Simulation summary

According to DFT-r2SCAN, KCO2H (#63) (+1% biaxial strain in the (100) plane) has a CBM effective mass of 1.89 m_e.